Calculated properties

Crystal; Space group; Case; Method; Remark; Vacancy–solute binding energy, positive for attraction [eV]
hexagonal NbB2; #191; potassium diffusion by exchange with a vacancy, on Nb's site, paired with a vacancy of Nb; RPBE on r²SCAN geometries; not checked against measurements; 0.02
orthorhombic TiSi2; #63; gold diffusion by exchange with a vacancy, on Si's site, paired with a vacancy of Si, axes a < c < b; PBEsol on r²SCAN geometries; not checked against measurements; -0.17